## reaction Mo(CH3)Cp2Cl* + H* → MoCp2Cl* + CH4* on Mo(110)
harmonic transition-state theory on r²SCAN+rVV10//rev-vdW-DF2 results
remark: the same calculation in rev-vdW-DF2 missed its lab check on barriers; the barrier may be far too high, as the path may not begin at the reactant's lowest pose
log10 of the forward rate coefficient in s⁻¹ per surface site at 200 °C, for unit coverages of the reactants: -12.9
log10 of the forward rate coefficient in s⁻¹ per surface site at 300 °C, for unit coverages of the reactants: -8.4
log10 of the forward rate coefficient in s⁻¹ per surface site at 400 °C, for unit coverages of the reactants: -5.2
log10 of the reverse reaction rate per site in s⁻¹ at unit coverages and 300 °C: -5.0

## dissociation of adsorbed CF2 into adsorbed CF and F on C-precovered Ru(0001) (3.9 C atoms per nm²), 1.02 nm² cell
harmonic transition-state theory on r²SCAN+rVV10//rev-vdW-DF2 results
remark: the same calculation in rev-vdW-DF2 missed its lab check on clean surfaces' barriers; the search may have missed a lower arrangement of the layer
log10(k_1/s⁻¹), forward step, T = 200 °C: 10.3
log10(k_1/s⁻¹), forward step, T = 300 °C: 10.7
log10(k_1/s⁻¹), forward step, T = 400 °C: 11.0
log10 of the reverse reaction rate per site in s⁻¹ at unit coverages and 300 °C: 4.4